DFT results

With SCAN, we obtain for Hf1 O6 Sc1 Ta1 [#163] ((0001)-plane biaxial strain: -1.5%) a computed minimum direct band gap of 4.281 eV.
Calculations on S3 Sc4 [#65] ([010]–[100] shear strain: +3.38%) with r²SCAN yield a density of states within about 0.2 eV of the Fermi energy of 0.490 states/eV per atom, a strain energy per atom of 2.834 meV per atom and a σ_shear of 1.403 GPa.
With r2SCAN+SOC, we obtain for half-Heusler MnPtSn [#216] a magnetic moment per atom of 1.29 μ_B/atom. When it is measured, the saturation moment per atom is 1.17 μB (ground state).
With r²SCAN, we obtain for V5Ru3 [P4/mmm] a density of states within about 0.2 eV of the Fermi energy of 1.042 states/eV per atom.
With r²SCAN, we obtain for Ag2 Al1 La1 Pb1 [#107] (50% unlike-species pairs, I4mm ordering) a cell volume per atom of 23.8 Å³ per atom.
Calculations on Ag2 Pd5 Te1 [#107] with PBEsol yield a formation energy from the elements of -0.14 eV atom⁻¹.
Calculations on C1 N1 Si2 Zr4 [#164] with PBEsol yield a cell volume per atom of 15.4 Å³ per atom.
Calculations on Ca2 Cl3 Cs2 F1 H2 [#67] with DD-r2SCANH yield a computed bandgap energy of 6.63 eV.